Within DFT (r2SCAN), Co2Pt2CuRu2 (Pm) is found to have a density of states N(E) averaged over approximately E_F ± 0.4 eV of 1.004 states/eV per atom, a spin polarization near E_F of -10.10 % and a highest spin magnetic moment among all atomic sites of 2.063 μ_B.
Within rev-vdW-DF2, ordered Hf0.25Zr0.25Ti0.5Te2 (P2/m, no. 10) (under uniaxial strain of -0.75% in the [100] direction) is found to have a density of states N(E) averaged over approximately E_F ± 0.4 eV of 0.443 states/eV per atom, an E_strained − E_unstrained of 0.399 meV/atom and an applied uniaxial stress (σ > 0 for tension) of -0.572 GPa.
Ni5Co2Fe5 (C2/m, no. 12) was studied in HSEsol, where its density of states N(E) averaged over approximately E_F ± 0.4 eV equals 0.307 states/eV per atom, its spin polarization near E_F equals -33.90 % and its highest spin magnetic moment among all atomic sites equals 3.311 μ_B.
Within DFT (PBEsol), Ba6NiAu (P-31c) (+0.75% shear strain between [1-100] and [0001]) is found to have a density of states N(E) averaged over approximately E_F ± 0.4 eV of 0.920 states/eV per atom, an E_strained − E_unstrained of 0.067 meV/atom and a shear stress of 0.061 GPa.
Within rev-vdW-DF2, MoCu2Se4 (Aem2, no. 39) (remark: doubtful: it relaxed to a cell whose proportions differ from the given one's by over 8%) is found to have a density of states N(E) averaged over approximately E_F ± 0.4 eV of 0.514 states/eV per atom and a configurational energy (I-42m ordering taken as zero) of 204.8 meV/atom.
PdCoFe10 (C2/m, no. 12) (+2% [010] uniaxial strain, lateral dimensions fixed) was studied in r2SCAN+rVV10, where its density of states N(E) averaged over approximately E_F ± 0.4 eV equals 0.554 states/eV per atom, its spin polarization near E_F equals -54.30 % and its highest spin magnetic moment among all atomic sites equals 3.041 μ_B.
Ag3Ti3Hf3Hg2Mg (Cmm2, no. 35) (under uniaxial strain of -0.5% in the [010] direction) was studied in DFT (r2SCAN), where its density of states N(E) averaged over approximately E_F ± 0.4 eV equals 0.571 states/eV per atom, its E_strained − E_unstrained equals 0.121 meV/atom and its applied uniaxial stress (σ > 0 for tension) equals -0.340 GPa.
Pt3O8 (R-3, no. 148) was studied in vdW-DF2, where its density of states N(E) averaged over approximately E_F ± 0.4 eV equals 0.636 states/eV per atom.
Within DFT (r2SCAN), Sn3Cu3Pd4Ni2 (P3m1, no. 156) (at 4 GPa) is found to have a density of states N(E) averaged over approximately E_F ± 0.4 eV of 0.444 states/eV per atom.
Within AM05, Fe12NiPd3 (Pm-3m) (on the lattice of Fe12Co3Ni) is found to have a density of states N(E) averaged over approximately E_F ± 0.4 eV of 1.081 states/eV per atom, a spin polarization near E_F of -54.82 % and a highest spin magnetic moment among all atomic sites of 2.706 μ_B.
Within DFT (r2SCAN), Co2Mo (I41/amd, no. 141) (remark: doubtful: a missing or small moment may come from starting with too little spin, or none) is found to have a density of states N(E) averaged over approximately E_F ± 0.4 eV of 1.122 states/eV per atom.
Ga3CoMn2 (P4/mmm, no. 123) was studied in DFT (PBEsol), where its density of states N(E) averaged over approximately E_F ± 0.4 eV equals 0.560 states/eV per atom and its highest spin magnetic moment among all atomic sites equals 2.430 μ_B.
Within HISS, Sn8PdAgNi4 (C2/m, no. 12) (-3% (001) biaxial strain, out-of-plane dimension fixed) is found to have a density of states N(E) averaged over approximately E_F ± 0.4 eV of 0.230 states/eV per atom, an E_strained − E_unstrained of 29.14 meV/atom and an average in-plane normal stress (+ tensile, − compressive) of -8.815 GPa.
Within DFT (PBEsol), HfY5N6 (C2/m, no. 12) (at 15 GPa) is found to have a density of states N(E) averaged over approximately E_F ± 0.4 eV of 0.115 states/eV per atom.
Within DFT (r2SCAN), CoNi6Si7 (P4/mmm, no. 123) is found to have a density of states N(E) averaged over approximately E_F ± 0.4 eV of 0.335 states/eV per atom.
Within DFT (r2SCAN), CrBiTe2 (R-3m) (at 4.5 GPa) is found to have a density of states N(E) averaged over approximately E_F ± 0.4 eV of 0.298 states/eV per atom and a highest spin magnetic moment among all atomic sites of 3.064 μ_B.